Computed values

With PBEsol, we obtain for antipolar orthorhombic (Pbca) Hf0.25Zr0.75O2 with uncompensated vacancies on 1.56% of the O sites (stress-free, one quasi-random Zr24Hf8O63 cell) (remark: not checked against measurements) a shortest axis of the pseudocubic unit cell of 5.015 Å, an intermediate axis length of the pseudocubic unit cell of 5.055 Å and a length of the longest pseudocubic cell edge of 5.241 Å.
Calculations on Hf0.5Zr0.5O2:Mg (Pca2₁, 3.12% cation-site substitution, 1.56% of O sites vacant for charge balance) (in-plane lattice fixed to the polar phase's (111) plane at 0% biaxial strain, most stable orientation of this phase, one Zr16Hf15MgO63 special quasirandom structure) with PBEsol (remark: not checked against measurements) yield a shortest axis of the pseudocubic unit cell of 5.041 Å, an intermediate axis length of the pseudocubic unit cell of 5.065 Å and a length of the longest pseudocubic cell edge of 5.235 Å.
Calculations on the tetragonal P42/nmc phase of Hf0.5Zr0.5O2 with 3.12% of the O sublattice left vacant without charge compensation (in-plane lattice fixed to the polar phase's (111) plane at -2% biaxial strain, most stable orientation of this phase, one Hf16Zr16O62 special quasirandom structure) with LDA (remark: not checked against measurements) yield a shortest axis of the pseudocubic unit cell of 4.995 Å, an intermediate axis length of the pseudocubic unit cell of 4.996 Å and a length of the longest pseudocubic cell edge of 5.106 Å.
Calculations on antipolar orthorhombic Pbca Hf0.5Zr0.5O2 with a tellurium cation fraction of 6.25% (unstressed, disorder represented by a single Hf15Zr15Te2O64 quasirandom cell) with r2SCAN (remark: not checked against measurements) yield a shortest axis of the pseudocubic unit cell of 5.046 Å, an intermediate axis length of the pseudocubic unit cell of 5.102 Å and a length of the longest pseudocubic cell edge of 5.266 Å.
With r2SCAN, we obtain for antipolar orthorhombic (Pbca) HfO2 with Ce on 12.5% of the cation sites, with the dopants filling adjacent cation planes in turn, normal to the polar phase's c axis (σ = 0, Hf28Ce4O64 supercell) a shortest axis of the pseudocubic unit cell of 5.069 Å, an intermediate axis length of the pseudocubic unit cell of 5.119 Å and a length of the longest pseudocubic cell edge of 5.266 Å.
With r2SCAN, we obtain for polar orthorhombic (Pca21) ZrO2 with Ti on 6.25% of the cation sites (in-plane lattice fixed to the polar phase's (111) plane at -3% biaxial strain, most stable orientation of this phase, one Zr30Ti2O64 special quasirandom structure) (remark: not checked against measurements) a shortest axis of the pseudocubic unit cell of 5.009 Å, an intermediate axis length of the pseudocubic unit cell of 5.025 Å and a length of the longest pseudocubic cell edge of 5.208 Å.
With PBEsol, we obtain for Hf0.5Zr0.5O2 in the monoclinic P21/c phase with cation-site fractions of 3.12% La and 3.12% Y and a compensating O-site vacancy fraction of 1.56% (unstressed, disorder represented by a single Hf15Zr15LaYO63 quasirandom cell) (remark: not checked against measurements) a shortest axis of the pseudocubic unit cell of 5.134 Å, an intermediate axis length of the pseudocubic unit cell of 5.216 Å and a length of the longest pseudocubic cell edge of 5.303 Å.
With PBEsol, we obtain for antipolar orthorhombic (Pbca) HfO2 with Sc on 6.25% of the cation sites, compensating vacancies on 1.56% of the O sites and uncompensated vacancies on 1.56% of the O sites (stress-free, one quasi-random Hf30Sc2O62 cell) (remark: not checked against measurements) a shortest axis of the pseudocubic unit cell of 4.991 Å, an intermediate axis length of the pseudocubic unit cell of 5.045 Å and a length of the longest pseudocubic cell edge of 5.210 Å.
With LDA, we obtain for ZrO2 in the tetragonal P42/nmc structure with Er replacing 6.25% of the cations, charge-balanced by vacancies on 1.56% of the O sites (in-plane lattice fixed to the polar phase's (111) plane at -2% biaxial strain, most stable orientation of this phase, one Zr30Er2O63 special quasirandom structure) (remark: not checked against measurements) a shortest axis of the pseudocubic unit cell of 5.019 Å, an intermediate axis length of the pseudocubic unit cell of 5.029 Å and a length of the longest pseudocubic cell edge of 5.096 Å.
Calculations on monoclinic (P21/c) HfO2 with Ce on 6.25% of the cation sites (clamped to the polar phase's (111) plane at +2% biaxial strain, in its own lowest orientation, one quasi-random Hf30Ce2O64 cell) with PBEsol (remark: not checked against measurements) yield a shortest axis of the pseudocubic unit cell of 4.959 Å, an intermediate axis length of the pseudocubic unit cell of 5.115 Å and a length of the longest pseudocubic cell edge of 5.325 Å.
With r²SCAN+rVV10, we obtain for HfO2 in the tetragonal P42/nmc structure with Sr replacing 6.25% of the cations, charge-balanced by vacancies on 3.12% of the O sites (in-plane lattice fixed to the polar phase's (111) plane at -2% biaxial strain, most stable orientation of this phase, one Hf30Sr2O62 special quasirandom structure) (remark: not checked against measurements; the tetragonal cell is distorted, and is tetragonal only on average) a shortest axis of the pseudocubic unit cell of 5.078 Å, an intermediate axis length of the pseudocubic unit cell of 5.085 Å and a length of the longest pseudocubic cell edge of 5.167 Å.
With PBEsol, we obtain for P42/nmc-phase HfO2 (tetragonal) (coherent with the (101) plane of the polar phase at +1% biaxial strain, in its own most stable orientation) (remark: not checked against measurements) a shortest axis of the pseudocubic unit cell of 5.046 Å, an intermediate axis length of the pseudocubic unit cell of 5.068 Å and a length of the longest pseudocubic cell edge of 5.179 Å.
With r²SCAN+rVV10, we obtain for tetragonal (P42/nmc) Hf0.5Zr0.5O2 doped with 6.25 at.% Si (cation basis) (in-plane lattice fixed to the polar phase's (001) plane at +1% biaxial strain, most stable orientation of this phase, one Hf15Zr15Si2O64 special quasirandom structure) (remark: not checked against measurements; the tetragonal cell is distorted, and is tetragonal only on average) a shortest axis of the pseudocubic unit cell of 5.016 Å, an intermediate axis length of the pseudocubic unit cell of 5.073 Å and a length of the longest pseudocubic cell edge of 5.347 Å.
With r2SCAN, we obtain for tetragonal (P42/nmc) Hf0.5Zr0.5O2 doped with 6.25 at.% Sn (cation basis) (in-plane lattice fixed to the polar phase's (111) plane at 0% biaxial strain, most stable orientation of this phase, one Hf15Zr15Sn2O64 special quasirandom structure) (remark: not checked against measurements) a shortest axis of the pseudocubic unit cell of 5.079 Å, an intermediate axis length of the pseudocubic unit cell of 5.086 Å and a length of the longest pseudocubic cell edge of 5.251 Å.
With PBEsol, we obtain for P21/c ZrO2 with 3.12% of the cations replaced by Be, charge-balanced by O vacancies at 1.56% site concentration (unstressed, disorder represented by a single Zr31BeO63 quasirandom cell) (remark: not checked against measurements) a shortest axis of the pseudocubic unit cell of 5.122 Å, an intermediate axis length of the pseudocubic unit cell of 5.200 Å and a length of the longest pseudocubic cell edge of 5.305 Å.
Calculations on ZrO2 in the tetragonal P42/nmc phase with 6.25% aluminum and 3.12% tungsten substitution on the cation sublattice (unstressed, disorder represented by a single Zr29Al2WO64 quasirandom cell) with r²SCAN+rVV10 (remark: not checked against measurements; the tetragonal cell is distorted, and is tetragonal only on average) yield a shortest axis of the pseudocubic unit cell of 5.063 Å, an intermediate axis length of the pseudocubic unit cell of 5.070 Å and a length of the longest pseudocubic cell edge of 5.244 Å.
Calculations on antipolar orthorhombic (Pbca) HfO2 with Ba on 3.12% of the cation sites and compensating vacancies on 1.56% of the O sites (clamped to the polar phase's (111) plane at -1% biaxial strain, in its own lowest orientation, one quasi-random Hf31BaO63 cell) with r2SCAN (remark: not checked against measurements) yield a shortest axis of the pseudocubic unit cell of 5.003 Å, an intermediate axis length of the pseudocubic unit cell of 5.078 Å and a length of the longest pseudocubic cell edge of 5.240 Å.
Calculations on ZrO2 in the tetragonal P42/nmc structure with Mg replacing 3.12% of the cations, charge-balanced by vacancies on 1.56% of the O sites (in-plane lattice fixed to the polar phase's (001) plane at -1% biaxial strain, most stable orientation of this phase, one Zr31MgO63 special quasirandom structure) with PBEsol (remark: not checked against measurements) yield a shortest axis of the pseudocubic unit cell of 4.998 Å, an intermediate axis length of the pseudocubic unit cell of 5.082 Å and a length of the longest pseudocubic cell edge of 5.195 Å.
Calculations on antipolar orthorhombic (Pbca) ZrO2 with Gd on 6.25% of the cation sites and compensating vacancies on 1.56% of the O sites (clamped to the polar phase's (111) plane at 0% biaxial strain, in its own lowest orientation, one quasi-random Zr30Gd2O63 cell) with LDA (remark: not checked against measurements) yield a shortest axis of the pseudocubic unit cell of 5.015 Å, an intermediate axis length of the pseudocubic unit cell of 5.066 Å and a length of the longest pseudocubic cell edge of 5.218 Å.
With r²SCAN+rVV10, we obtain for the non-polar Pbcn phase of Hf0.5Zr0.5O2 with 6.25% of the cations replaced by Ce (in-plane lattice fixed to the polar phase's (111) plane at +3% biaxial strain, most stable orientation of this phase, one Hf15Zr15Ce2O64 special quasirandom structure) (remark: not checked against measurements) a shortest axis of the pseudocubic unit cell of 5.082 Å, an intermediate axis length of the pseudocubic unit cell of 5.232 Å and a length of the longest pseudocubic cell edge of 5.567 Å.
Calculations on polar orthorhombic (Pca21) ZrO2 with Sr on 3.12% of the cation sites and compensating vacancies on 1.56% of the O sites (clamped to the polar phase's (111) plane at -1% biaxial strain, in its own lowest orientation, one quasi-random Zr31SrO63 cell) with r2SCAN (remark: not checked against measurements) yield a shortest axis of the pseudocubic unit cell of 5.059 Å, an intermediate axis length of the pseudocubic unit cell of 5.104 Å and a length of the longest pseudocubic cell edge of 5.273 Å.
With r²SCAN+rVV10, we obtain for tetragonal (P42/nmc) HfO2 with Lu on 6.25% of the cation sites and Nb on 6.25% of the cation sites (stress-free, one quasi-random Hf28Lu2Nb2O64 cell) (remark: not checked against measurements) a shortest axis of the pseudocubic unit cell of 5.058 Å, an intermediate axis length of the pseudocubic unit cell of 5.069 Å and a length of the longest pseudocubic cell edge of 5.182 Å.
With r²SCAN+rVV10, we obtain for tetragonal (P42/nmc) ZrO2 with Sr on 9.38% of the cation sites and compensating vacancies on 4.69% of the O sites (stress-free, one quasi-random Zr29Sr3O61 cell) (remark: not checked against measurements; the tetragonal cell is distorted, and is tetragonal only on average; nearer to cubic than to tetragonal) a shortest axis of the pseudocubic unit cell of 5.141 Å, an intermediate axis length of the pseudocubic unit cell of 5.156 Å and a length of the longest pseudocubic cell edge of 5.166 Å.
With r2SCAN, we obtain for antipolar orthorhombic Pbca ZrO2 with an yttrium cation fraction of 6.25% and a compensating oxygen-vacancy concentration of 1.56% of O sites (in-plane lattice fixed to the polar phase's (001) plane at -1% biaxial strain, most stable orientation of this phase, one Zr30Y2O63 special quasirandom structure) (remark: not checked against measurements) a shortest axis of the pseudocubic unit cell of 5.037 Å, an intermediate axis length of the pseudocubic unit cell of 5.149 Å and a length of the longest pseudocubic cell edge of 5.243 Å.